Simulation summary

| Formula | System | Theory | Remark | Result |
|---|---|---|---|---|
| 4-atom Pd cluster on the Pt(111) surface | lowest flat-lying form | r2SCAN+rVV10 | the program warned about an electronic state | shortest Pd-Pd distance in the cluster 2.72 angstrom; nearest-neighbor distance to a surface Pt atom 2.60 angstrom; Q_Bader of the cluster 0.27 e; net spin magnetization of the cluster by Hirshfeld partitioning 0.0 μB; adhesion energy of the cluster to the support, without cluster relaxation energy (positive = attractive) 9.99 eV |
| amorphous HfO2 with 6.7 F per nm² | surface Hf atom (bonded to 5 O and F, and to Cl of the adsorbate; 3.4 Å below the adsorbate-free surface's top heavy atom) beside intact adsorbed SiMe3Cl, coverage 0.84 per nm² | HSE06 ΔSCF on r2SCAN+rVV10 geometries | its lab check passed, but had no case like this; one small patch, and a learned potential made the glass; the surface is metastable, as it has a lower form; its calibration, in a metal, may not carry over; less sure for a transition metal in a compound | BE(Hf 4f7/2) relative to E_vac of the surface prior to adsorption (single-line experimental calibration) 22.60 eV |
| adsorbate-free Cu (111) facet | surface Cu atom (bonded to 9 Cu, and to C of the adsorbate; level with the adsorbate-free surface's top heavy atom) beside the adsorbed product of the step C5H5* → C5H4* + H* (earlier: Cp is adsorbed alone), coverage 1.14 per nm² | r2SCAN+rVV10 | the product may have lower forms | shortest Cu–Cu bond length 2.45 angstrom; length of the longest copper–copper bond 2.65 angstrom; distance from surface Cu to the bonded C atom of the adsorbate 2.07 angstrom |
| a 3-atom Ru cluster on bare GaN(10-10) | lowest form found, unreacted with the surface | GGA-PBEsol | the same calculation in r2SCAN+rVV10 missed its lab check; the intact adatom is only metastable; the flat form isn't level | Eb = [n E_adatom/slab − E_cluster/slab − (n − 1) E_slab]/n 1.17 eV; detachment energy of one atom to an isolated adatom 1.11 eV |